DFT results

formula & space group & case & method & volume per atom [Å^3/atom] \\
\hline
tetragonal Ga$_{2}$Al$_{4}$P$_{3}$Sb$_{3}$ & P$\bar{4}$m2 & -3.6% biaxial strain in the (001) plane & DFT-r2SCAN & 23.5 \\